First-principles data

alpha-cristobalite SiO2 (101) surface, single silanol coverage 4.9 /nm², reaction O-Mn(EtCp)* + N2H4 → O-Mn(NHNH2)* + EtCpH (co-reactant's ligand exchange; following O-H* + Mn(EtCp)2 → O-Mn(EtCp)* + EtCpH; the grafted Mn is bonded to one O and one OH of the surface), 1.63 nm² surface cell by r²SCAN+rVV10 → length of the new Mn-N bond in the product 1.92 Å